Simulation summary

[PBEsol (partly with r²SCAN force constants) + T-matrix and Boltzmann transport] 3C-SiC (F-43m), Nb-on-C substitution (Nb_C), charge state +3, off-site Nb (interstitial–vacancy-like), free-carrier scattering neglected, defect concentration 1×10²⁰ cm⁻³ (remark: the same calculation in r2SCAN missed its lab check on dopants that give free carriers; the defect's scattering is probably a little low; may not be converged in the phonon mesh): thermal conductivity (lattice part, 200 K) = 190 W/mK, thermal conductivity (lattice part, 400 K) = 113 W/mK, thermal conductivity (lattice part, 600 K) = 84.5 W/mK